Calculated properties

Compound  Symmetry  Theory  Screened Coulomb interaction parameter μ
cubic LiRuGa2  Fm-3m  a calculation of the electrons' pair interaction (RPA screening on LDA's bands)  0.25
rhombohedral Zn8Al  R-3m  a calculation of the electrons' pair interaction (RPA screening on LDA's bands)  0.17
orthorhombic ordered Ba0.5Sr0.5Ga  Amm2  a calculation of the electrons' pair interaction (RPA screening on LDA's bands)  0.55